r2SCAN+rVV10 run on Ba2TmCl7 (P21/c) finished: bulk modulus = 38 GPa
r2SCAN+rVV10 run on RbBa2Ta3O10 (P4/mmm) finished: bulk modulus = 108 GPa
r2SCAN meta-GGA run on Pd3Sn4 (C2/m) finished: bulk modulus = 104 GPa
r2SCAN meta-GGA run on BaInAs (Pnma) finished: bulk modulus = 38 GPa